Calculated properties

LAK on r2SCAN geometries predicts that 4H-SiC (space group P6₃mc) in which Ti replaces 6.25% of the C atoms (3.0×10²¹ cm⁻³) (dopants: neutral and periodic, site: quasi-cubic, neighbors: 4 Si, lattice: undoped r2SCAN, site symmetry: m, SOC: off) (remark: not checked against measurements; the structure may be peculiar to so small a cell) has a calculated mean energy of the third-lowest impurity band in the gap (above the valence band edge) of 2.37 eV, a calculated bottom of the third-lowest impurity band in the gap (above the valence band edge) of 1.95 eV, a calculated top of the third-lowest impurity band in the gap (above the valence band edge) of 2.74 eV, a filling of the third-lowest impurity band in the gap of 100 %, a share on Ti of the third-lowest impurity band in the gap of 56 % and a share on Ti's neighbors of the third-lowest impurity band in the gap of 20 %.

HSE06 on r2SCAN geometries predicts that β-Ga2O3 (C2/m) with I on 5.56% of the O sites (3.2×10²¹ cm⁻³) (periodic array of neutral dopants, site beside 3 Ga (1 of them tetrahedral), at the undoped r2SCAN lattice, no spin-orbit coupling) (remark: not checked against measurements; the valence band edge is ill-defined) has a calculated mean energy of the third-lowest impurity band in the gap (above the valence band edge) of 1.31 eV, a calculated bottom of the third-lowest impurity band in the gap (above the valence band edge) of 1.13 eV, a calculated top of the third-lowest impurity band in the gap (above the valence band edge) of 1.49 eV, a filling of the third-lowest impurity band in the gap of 100 %, a share on I of the third-lowest impurity band in the gap of 48 % and a share on I's neighbors of the third-lowest impurity band in the gap of 3 %.